DFT results

- SrMnSn2 intermetallic (I4/mmm, No. 139): r²SCAN (remark: not the ground state) density of electronic states g(E) within roughly 0.2 eV on either side of the Fermi level 0.502 states/eV per atom, spin polarization near EF 13.66 %, highest spin magnetic moment among all atomic sites 4.095 Bohr magnetons
- scandium silver titanium nitride Sc2AgTiN4 (P-6m2, No. 187), -1% isotropic strain within the (0001) plane: SCAN density of electronic states g(E) within roughly 0.2 eV on either side of the Fermi level 0.139 states/eV per atom
- AuCu3-type ThSn3, -3% (001) biaxial strain, out-of-plane dimension fixed: GGA-PBEsol density of electronic states g(E) within roughly 0.2 eV on either side of the Fermi level 0.679 states/eV per atom, ⟨vF⟩ 5.845 10⁵ m/s, elastic strain energy 26.56 meV atom⁻¹, ⟨σ∥⟩ (tension positive) -6.029 GPa
- MoRe6Co (P-6m2): r²SCAN density of electronic states g(E) within roughly 0.2 eV on either side of the Fermi level 0.777 states/eV per atom